{"compound": "AsAt3", "space_group": "R-3", "system": "at 1.5 GPa", "method": "r2SCAN+D3(BJ)", "mean atomic volume [Å^3/atom]": 37}